First-principles data

formula	space group	case	functional	remark	result
O7 P2 V1	P1	neutral vacancy on the oxygen sublattice (v_O) (site 2 of 4), 40-atom supercell	LDA	-	computed HOMO-LUMO gap 0.800 eV
tin tungsten molybdenum sulfide (SnWMoS6)	Cm	-	rev-vdW-DF2	doubtful: the gap is so narrow that the bands may be inverted	directionally averaged hole effective mass (harmonic mean) 2.593 mₑ
TiNbVIr intermetallic	-	(110) thin film, ≈13 Å thick, Ir → Pt substitution at the outermost Ir sites	PBEsol	-	density of states within about 0.2 eV of the Fermi energy 0.859 states/eV per atom
Ge7 N16 Si5	P1	neutral vacancy on the nitrogen sublattice (V_N) (site 14 of 16), 28-atom supercell	r²SCAN	doubtful	total magnetic moment per cell 0.500 Bohr magnetons; largest atomic spin magnetic moment 0.131 Bohr magnetons
barium titanium selenide (Ba2TiSe4)	-	(100) thin film, roughly 7 angstroms thick, using the ordered phase's crystallographic axes, outermost selenium atoms replaced by tellurium	PBEsol	-	work function φ 4.3 eV
TiRh7 intermetallic	Fm-3m	neutral vacancy on the titanium sublattice (V_Ti), 32-atom cell, Ti-rich growth conditions	SevenNet-0 (machine-learned potential)	-	defect formation energy 3.7 eV
As1 Ga4 In1 P4(010) surface	Cm	7.9 Å slab	SCAN+rVV10	-	computed E_gap 1.4 eV
zirconium vanadium selenide (ZrVSe4)	P2/m	two-dimensional crystal, 2-layer-thick film	HSE06+D3(BJ)	doubtful: the cells may be in different spin or electronic states, so their differences needn't come from the stated change	net spin moment 0.2 μB per atom
barium strontium germanide (BaSrGe3)	Cmcm	(001) face, 10.5 Å slab	PBEsol	-	work function φ 3.0 eV
barium platinum sulfide (Ba6PtS5)	C2/m	(010) face, 20.1 Å slab	HSE06	-	ionisation energy 4.5 eV
Ti3RhZn2	P4mm	neutral Ti vacancy (next to 9 Ti and 5 Zn), 24-atom cell	PBEsol	-	density of states within about 0.4 eV of the Fermi energy 0.942 states/eV per atom
AlB2N2P	P3m1	C substituting for P (3-fold site), 25% C	r2SCAN+rVV10	-	lattice constant a 2.651 angstrom; c 19.67 angstrom; mean distance between the dopant and its 3 nearest neighbours 1.532 angstrom; relative change in volume per atom -3.814 %